{"compound": "W₂CSi", "space_group": "Pmn2₁", "method": "MACE-MPA-0 (machine-learned potential)", "lowest ω_opt(Γ) (< 0 if imaginary) [cm^-1]": 70.31}